[r²SCAN] CuAl2-type FeSn2(112) surface: surface energy = 0.8 J/m2
[r²SCAN] BaTiW29Al4Ge2B32 (Cm, no. 8): bulk modulus = 208 GPa
[r²SCAN] Hf3AsN3 (C2/m, no. 12): formation energy = -1.7 eV/atom
[r²SCAN+rVV10] KAlTeSe (Fmmm): volume = 29 Å³/atom